Computed values

[DFT-PBEsol] orthorhombic Ga2AlN3 (Cmc21), biaxially strained by -1.6% in the (001) plane: hole eff. mass (directional harmonic avg.) = 0.598 m0, strain-induced change in total energy = 8.201 meV atom⁻¹, half-trace of the in-plane stress tensor (compression negative) = -7.458 GPa